adsorbate-free Si(001)-(2×1) strained biaxially by −1.5% in the surface plane, neutral Pb atom on Si's site, 2.29 nm² cell | HSE06-D3(BJ)//r2SCAN+rVV10 (remark: r2SCAN+rVV10 missed its lab check) | E(layer 6) − E(layer 9): -0.03 eV
H-covered Si(001)-2×1, strained by +3.0% in its plane, neutral S atom on Si's site, 2.51 nm² cell | r2SCAN+rVV10 (remark: this method missed its lab check; may include the trapping of the dopant's carrier; the dopant has lost some of that site's bonds) | E(layer 6) − E(layer 9): -0.04 eV
H/Ge(001)-(2×1), neutral Al atom on Ge's site, 1.28 nm² cell | HSE06-D3(BJ)//r2SCAN+rVV10 (remark: r2SCAN+rVV10 missed its lab check) | E(layer 6) − E(layer 9): 0.01 eV | segregation energy from the ninth atomic layer to the top atomic layer, with that site's H released to the gas as ½ H2, negative if favourable: 0.09 eV